First-principles data

r²SCAN molecular dynamics predicts that a PKA on the Si sublattice of N4Si3 (β-Si3N4 lattice, 182 atoms, T = 0 K, one run, 81 eV primary knock-on atom with 4 bonds to N, launched along [-0.9 -0.1 1 -0.09] at 56° to the vector to a bonded neighbour, aimed to miss the N atom 3.0 Å ahead by 1.3 Å) has an instantaneous KE of the primary recoil (t = 3.35 fs) of 73.08 eV, an instantaneous KE of the primary recoil (t = 4.82 fs) of 68.91 eV, an instantaneous KE of the primary recoil (t = 7.38 fs) of 61.84 eV, an instantaneous KE of the primary recoil (t = 11.22 fs) of 46.83 eV, an instantaneous KE of the primary recoil (t = 16.23 fs) of 43.46 eV and an instantaneous KE of the primary recoil (t = 24.22 fs) of 30.23 eV.
r²SCAN molecular dynamics gives a PKA on the O sublattice of Al2O3 (structure: corundum, PKA coordination: 4 Al, cell: 190 atoms, temperature: 0 K, recoil angle to [0001]: ~3°, angle from head-on to a bonded neighbor: 49°, impact parameter: 0.3 Å (O atom 4.3 Å ahead), recoil energy: 35.7 eV, one trajectory) an instantaneous KE of the primary recoil (t = 28.11 fs) of 3.04 eV, an instantaneous KE of the primary recoil (t = 41.17 fs) of 0.81 eV, an instantaneous KE of the primary recoil (t = 63.27 fs) of 0.03 eV, an instantaneous KE of the primary recoil (t = 94.27 fs) of 0.27 eV, an instantaneous KE of the primary recoil (t = 141.71 fs) of 0.46 eV and an instantaneous KE of the primary recoil (t = 209.09 fs) of 0.02 eV.